DFT results

At the r2SCAN molecular dynamics level, a primary knock-on boron atom in boron nitride (BN) (hexagonal BN structure, bonded to 3 N, 192-atom cell at 0 K, at r2SCAN+rVV10's lattice, kicked along [0.37 -1 0.63 0.62], 58° from pointing at a bonded neighbour, on a line that passes 0.6 Å from the N atom 4.1 Å ahead, one trajectory after a recoil of 39.1 eV) shows a distance of the struck atom from its site (at 22.89 fs) of 3.64 Å, a distance of the struck atom from its site (at 35.22 fs) of 3.89 Å, a distance of the struck atom from its site (at 51.01 fs) of 4.30 Å, a distance of the struck atom from its site (at 77.38 fs) of 5.26 Å, a distance of the struck atom from its site (at 114.76 fs) of 5.48 Å and a distance of the struck atom from its site (at 171.68 fs) of 5.41 Å.
At the PBEsol on rescaled r2SCAN geometries level, I bound to the Al vacancy in trigonal Ni<sub>2</sub>Al<sub>3</sub> (#164) (the lowest of the inequivalent Al sites, I next to 5 Ni and 6 Al) (remark: not checked against measurements; the lowest interstitial has a host atom off its site, which may take a high barrier to reach; in the undisturbed crystal it would dissolve less, bind to vacancies much more strongly and perhaps move faster; includes the vacancy's move to another kind of site) shows a binding energy of interstitial I to the vacancy (positive if they attract, without zero-point energy) of 4.11 eV and a binding energy of interstitial I to the vacancy (positive if they attract, with zero-point energy from r2SCAN) of 4.11 eV.
At the DFT-r2SCAN level, an O atom (bonded to 3 In and 1 Ga; 2.73 Å from the defect) at an O vacancy (charge 0; the missing O was bonded to 3 In; nearest metals In at 1.7 Å, In at 2.0 Å, In at 2.2 Å, In at 3.2 Å and In at 3.3 Å) in In-Ga-O in the amorphous phase (In:Ga at. ratio 2:1) (remark: such values missed their lab check; a learned potential made the glass) shows a quadrupole coupling C_Q of ¹⁷O of 2.23 MHz and a field-gradient asymmetry η of 0.84.
According to DFT-HSE06, the Ga<sub>Si</sub>-Zr<sub>Si</sub> complex in alpha-quartz silicon dioxide (#154) (charge 0, spin 1/2, about C1 symmetry, nucleus: Zr with 4 O at 1.90 to 2.05 Å, part of the defect, 2.05 Å from the atom with the most spin) (remark: HSE06, which gave the structure, may spread the hole too far) has a net f spin on the atom (in its PAW sphere) of 0.001 electrons.
At the r2SCAN on HSE06 geometries level, the Ir<sub>Hf</sub> defect in monoclinic hafnia (#14) (charge 0, spin 1/2, about C1 symmetry, nucleus: Ir with 6 O at 1.94 to 2.13 Å, part of the defect and with the most spin) (remark: transition-metal guests' couplings missed their lab check; the orbital term is left out, and may be large; the isotropic part lacks core polarization; in a test radical the isotropic part was over 25% off the all-electron value) shows an axial ¹⁹³Ir hyperfine coupling b (A∥ = a + 2b) of -16.1 MHz.
According to RPBE//rev-vdW-DF2, the reaction SiH3CH3* → CH3* + SiH3* on Si-terminated tetragonal MoSi2(112) precovered with 3.6 (Cp) per nm² (1.65 nm² cell) (remark: the layer rearranges into a higher form than its reference, and a lower one may exist; the barrier may be too high, as the path starts above the reactants' lowest state; the search may have missed a lower arrangement of the layer) has a reverse activation barrier from the separately adsorbed products of 2.48 eV.
At the RPBE level, diffusion of the interstitial O along the coincidence interface of Si-terminated NiSi2(111) with N-terminated TiN(111) (matched at 7:12 surface cells, rotated by 10.9°, TiN strained by -2.8% and -2.8%) (remark: the same calculation in r2SCAN missed its lab check; an idealized interface; some host atoms leave their sites in the lowest form) shows a migration barrier (along [-101]) of 1.44 eV, a migration barrier (along [1-21]) of 1.44 eV, a migration barrier in the easiest direction minus the bulk's of 0.60 eV and a migration barrier in the easiest direction minus the bulk's, plus the segregation energy of -1.05 eV.
At the r2SCAN on PBEsol geometries level, randomly placed Co vacancies in Co2Si (Pnma) (12.0 per 100 lattice sites, or 18% of the Co sites, begun with parallel moments) (remark: any ferromagnetism of this host is weak, and may not be real; a cell changed shape, which a film might not allow; this functional tends to overestimate metals' moments) shows a density of states at the Fermi level of 0.59 states/(eV atom).
According to r2SCAN+rVV10, the band of the antisymmetric N-C stretch of CH3 bonded to N (mixed with the rock of CH3 bonded to N; the higher in wavenumber of 2 such; one mode per cell) at the reacting site before the step NMe2* + H* → HNMe2 (earlier: HNMe2 dissociates at a bond to H) on bare Ir(111) surface (1.0 nm² cell) (remark: such values missed their lab check in r2SCAN+rVV10) has a harmonic wavenumber of 1135 cm-1.
At the r2SCAN on r2SCAN+rVV10 geometries level, a C atom (in C5HF6O2; bonded to H and 2 C) of reacted hexafluoroacetylacetone (enol) (split into C5HF6O2 (on Zn) and H (on O)) on clean (10-10) surface of wurtzite ZnO (coverage 0.75 per nm²) (remark: other products may be lower) shows a Bader charge of C (ground state) of 0.09 e, a Bader charge of C (with the core hole, counting its charge) of -1.23 e and an adsorbate's gain of Bader electrons with the core hole (which overstates the charge transfer) of 0.19.
At the HSE06 on r2SCAN geometries level, an O atom (bonded to 2 In, 1 Ga and 1 Zn; 3.25 Å from the defect) at interstitial H (charge -1; as a hydroxyl; nearest metals Zn at 2.6 Å, In at 2.8 Å, Ga at 2.8 Å, In at 2.8 Å and Zn at 2.9 Å) in amorphous In-Ga-Zn oxide (In:Ga:Zn = 3:1:2) (remark: such values missed their lab check; a learned potential made the glass; it may ionize in a larger cell; metals trap two of the electrons, and in HSE06 such forms are almost never as stable as charge +1) shows a quadrupole coupling C_Q of ¹⁷O of 1.09 MHz.
At the DFT-HSE06 level, Ge on Y's site next to Zr on Y's site in cubic Y2O3 (Ia-3) (charge +1, spin 1/2, on the Y site with 6 O at a mean 2.28 Å and the Y site with 6 O at a mean 2.28 Å, about C1 symmetry, nucleus: O with 3 Y at 2.23 to 2.26 Å and 1 Ge at 2.46 Å, 2.46 Å from the atom with the most spin) (remark: this charge is never the stable one) shows a net p spin on the atom (in its PAW sphere) of 0.072 electrons.
At the DFT-PBEsol level, a single Mo adatom on Al(111) with Ru in a quarter of its top layer (remark: the same calculation in r2SCAN+rVV10 missed its lab check on metal adatoms; a lower site may have been missed; the adatom is metastable, as it's lower once it enters or rearranges the surface; the adatom is partly embedded, or the surface buckles under it; functionals disagree on its spin; the added element's arrangement is assumed) shows an adsorption energy from the free atom (negative if bound) of -5.331 eV.
According to DFT-r2SCAN, the Sn<sub>Si</sub>-Ni<sub>i</sub> complex in silicon (Si) (net spin 1 μB at charge +1 and 0 μB at charge 0) (remark: the pair isn't bound at some charges; one charge would lose its carrier to a band; depends on the cell's size) has a mass-weighted displacement ΔQ between the charge states (+1/0) of 1.52 amu^½ Å and a largest displacement of an atom between the charge states (+1/0) of 0.17 Å.
According to rev-vdW-DF2, the band of the Ge-S stretch of S bonded to Ge and Hf (mixed with the Hf-S stretch of S bonded to Ge and Hf; one mode per cell) at the reacting site after the step S-H* + HfCl4 → S-HfCl3* + HCl on Ge(100)-(2×1) with 0.5 ML SH and 0.5 ML H (one of each on every dimer, SH all on one side of the row) (1.3 nm² cell) (remark: not checked against measurements; the product may have lower forms) has an infrared intensity (per cell, field normal to the surface) of 15 km/mol.
According to ωB97M-V/C-PCM//B3LYP-D4, Si(SiH<sub>3</sub>)F<sub>2</sub>-H + HF + H<sub>3</sub>O⁺ (aq), Si-H bond cleavage (Si cluster) (3 further explicit waters, etchant at 1 mol/L, its parts already together, associative path) (remark: this method missed its lab check) has a Gibbs energy barrier at 25 °C (largest rise from the reactants or any minimum reached first) of 80.1 kJ/mol and a log10 of the Eyring rate per bond in s⁻¹ (25 °C, 1 mol/L of preassociated etchant) of -1.2.
At the r2SCAN on HSE06 geometries level, Rh on Sn's site in rutile SnO2 (P42/mnm) (charge +1, spin 1, about D2h symmetry, nucleus: O with 1 Rh at 1.95 Å and 2 Sn at 2.14 Å, 1.95 Å from the atom with the most spin, mean of 2 alike) (remark: in a test radical the isotropic part was over 25% off the all-electron value) shows an isotropic ¹⁷O hyperfine coupling a of -8.55 MHz and an axial ¹⁷O hyperfine coupling b (A∥ = a + 2b) of -9.14 MHz.
At the LAK on r2SCAN geometries level, an O atom (neighbours Ga at 1.86 Å (which has 4 O), Ga at 1.89 Å (4 O), Ga at 2.06 Å (4 O); H at 2.28 Å; 2.28 Å from the defect) at interstitial H (charge -1; as H on metal; nearest metals Ga at 1.7 Å, Ga at 1.8 Å, Ga at 2.6 Å, Zn at 2.7 Å and In at 3.1 Å) in amorphous In-Ga-Zn oxide (In:Ga:Zn = 1:4:1) (remark: such values missed their lab check; a learned potential made the glass; usually not the lowest form at this charge) shows a quadrupole coupling C_Q of ¹⁷O of 5.14 MHz and a field-gradient asymmetry η of 0.34.
According to LC-ωPBE-D3(BJ)/SMD//B3LYP-D4, the aqueous cleavage of the Sn-O bond of Sn(OH)3-OIn(OH)2(H2O) (a cluster model of an oxide of In, Ga, Zn or Sn, such as IGZO or ITO) by H2O2 (keeping its O-O bond) (3 further explicit waters, etchant at 1 mol/L, a path on which the metal first binds the new group) (remark: this method missed its lab check; includes the metal's uptake of water; the metal may hold too few waters; forms with a further bridge, which can be much lower, were left out) has a Gibbs energy of the reactant complex relative to the separated reactants (25 °C) of -86.9 kJ/mol, a Gibbs energy of the first transition state relative to the separated reactants (Sn-O forms and H transfer, 25 °C) of -62.4 kJ/mol, a Gibbs energy of the intermediate relative to the separated reactants (with the bond whole and a new group other than water on the metal, 25 °C) of -89.8 kJ/mol, a Gibbs energy of the second transition state relative to the separated reactants (Sn-O breaks, 25 °C) of -39.8 kJ/mol and a Gibbs energy of the product complex relative to the separated reactants (25 °C) of -58.8 kJ/mol.
At the DFT-r2SCAN level, an O atom (bonded to 1 In and 2 Ga; 3.28 Å from the defect) at interstitial H (charge -1; as a hydroxyl; nearest metals Ga at 2.6 Å, Ga at 2.6 Å, Ga at 2.7 Å, Ga at 2.8 Å and Ga at 3.0 Å) in In-Ga-O in the amorphous phase (In:Ga at. ratio 1:5) (remark: such values missed their lab check; a learned potential made the glass; metals trap two of the electrons, and in HSE06 such forms are almost never as stable as charge +1; includes a lasting rearrangement of the glass) shows a quadrupole coupling C_Q of ¹⁷O of 1.59 MHz and a field-gradient asymmetry η of 0.20.
At the HSE06+rVV10 on r2SCAN+rVV10 geometries level, single Sr atom on freestanding monolayer 1H-WS<sub>2</sub> with an O_S substitutional defect in the upper face (remark: not checked against measurements; assumes that the spin changes freely) shows a barrier to pass through the sheet from where it lands (from above) of 9.07 eV and a barrier to pass through the sheet from where it lands (from below) of 8.31 eV.
According to DFT-r2SCAN, the W<sub>In</sub>-O<sub>i</sub> complex in monoclinic IGZO (InGaZnO<sub>4</sub>) (#10) (with its cations ordered, on the In site with 6 O neighbours at a mean 2.19 Å, net spin 0 μB at charge +3 and 1 μB at charge +2, in a metastable form at charge +3) (remark: one charge is never the lowest (negative U)) has a mass-weighted displacement ΔQ between the charge states (+3/+2) of 6.17 amu^½ Å and a largest displacement of an atom between the charge states (+3/+2) of 0.55 Å.
According to DFT-r2SCAN, the Cr<sub>Si</sub> defect in hexagonal niobium disilicide (NbSi<sub>2</sub>) (#180) (rich limits set by the pure elements or spontaneous vacancies, ignoring other compounds) (remark: not checked against measurements) has a solution energy (Nb-rich, Cr from bulk Cr) of 1.05 eV and a solution energy (Si-rich, Cr from bulk Cr) of 1.86 eV.
At the r2SCAN with semicore states level, an O atom (bonded to 4 In at 2.08 to 2.59 Å) in In-Zn-O in the amorphous phase (In:Zn at. ratio 1:1) (defect-free, quenched sample 5) (remark: such values missed their lab check; a learned potential made the glass) shows a quadrupole coupling C_Q of ¹⁷O of 2.65 MHz.